Computed values

C5H3NOS in P2_1/c was studied in r2SCAN+rVV10, where its C46 equals -0.1 GPa.
Cu2MnS3 in Fdd2 was studied in r2SCAN, where its C44 equals 26.5 GPa, its C55 equals 26.9 GPa and its C66 equals 11.1 GPa.
Y8Ag2Zn in C2/m was studied in r2SCAN, where its C11 equals 84.7 GPa, its C12 equals 31.7 GPa, its C13 equals 37.2 GPa, its C22 equals 91.8 GPa, its C23 equals 35.1 GPa and its C33 equals 80.2 GPa.
Y6AgTe5 in C2/m was studied in r2SCAN+rVV10, where its C44 equals 50.4 GPa, its C55 equals 49.5 GPa, its C66 equals 35.5 GPa, its C15 equals -20.5 GPa, its C25 equals 20.4 GPa and its C35 equals -1.3 GPa.
Within r2SCAN+rVV10, Ba2SrSbN in P4/mmm is found to have a C11 of 93.8 GPa, a C12 of 16.2 GPa, a C13 of 23.4 GPa, a C33 of 94.5 GPa, a C44 of 35.8 GPa and a C66 of 23.0 GPa.
Within r2SCAN, La2NiIrB2N2 in P-4m2 is found to have a C11 of 270 GPa, a C12 of 135 GPa, a C13 of 128 GPa, a C33 of 290 GPa, a C44 of 78.5 GPa and a C66 of 130 GPa.
Within r2SCAN, Fe2Pd8Zn in C2/m is found to have a C44 of 80.1 GPa, a C55 of 38.0 GPa, a C66 of 78.2 GPa, a C15 of -21.1 GPa, a C25 of 4.6 GPa and a C35 of 17.9 GPa.
Within r2SCAN+U, BiVO(PO4) in P-1 is found to have a C24 of 0.4 GPa, a C25 of 6.1 GPa, a C26 of -6.6 GPa, a C34 of 2.9 GPa, a C35 of -21.8 GPa and a C36 of 11.6 GPa.
Within r2SCAN, NbCo2Ir in Cmcm is found to have a C44 of 101 GPa, a C55 of 120 GPa and a C66 of 117 GPa.
Within r2SCAN, ZrRh3Ge2 in P6_3/mmc is found to have a C11 of 327 GPa, a C12 of 178 GPa, a C13 of 132 GPa, a C33 of 291 GPa and a C44 of 70.4 GPa.
C12H28O4P2PtS4 in P-1 was studied in r2SCAN+rVV10, where its C44 equals 9.2 GPa, its C55 equals 3.8 GPa, its C66 equals 2.1 GPa, its C14 equals -1.0 GPa, its C15 equals -1.0 GPa and its C16 equals 1.5 GPa.
Sc6CN2S3 in C2/m was studied in r2SCAN, where its C44 equals 111 GPa, its C55 equals 110 GPa, its C66 equals 99.9 GPa, its C15 equals -11.0 GPa, its C25 equals 11.5 GPa and its C35 equals 0.3 GPa.
La2Y4Ge3O2 in I4/mmm was studied in r2SCAN, where its C11 equals 162 GPa, its C12 equals 70.0 GPa, its C13 equals 34.8 GPa, its C33 equals 146 GPa, its C44 equals 37.3 GPa and its C66 equals 71.2 GPa.
Within r2SCAN+rVV10, C18H10CuN4O4 in P-1 is found to have a C11 of 27.8 GPa, a C12 of 10.7 GPa, a C13 of 15.4 GPa, a C22 of 49.0 GPa, a C23 of 14.6 GPa and a C33 of 54.2 GPa.
Hf2ZrCo4Si4 in Immm was studied in r2SCAN, where its C11 equals 310 GPa, its C12 equals 135 GPa, its C13 equals 98.7 GPa, its C22 equals 332 GPa, its C23 equals 98.4 GPa and its C33 equals 376 GPa.
AuSnAs2 in C2/m was studied in r2SCAN, where its C46 equals -5.4 GPa.